tetragonal LaZr₂Pt₂ (space group I4/mmm) / DFT (r2SCAN) / N(EF): 0.69 per eV per atom
orthorhombic Sc₆Ir₅In (space group Immm) / DFT (r2SCAN) / N(EF): 0.20 per eV per atom
HfTiRuRh (space group P4mm) / DFT (r2SCAN) / N(EF): 0.67 per eV per atom
tetragonal FePt₁₂Zn₃ (space group P4/mmm) / DFT (r2SCAN) / N(EF): 0.78 per eV per atom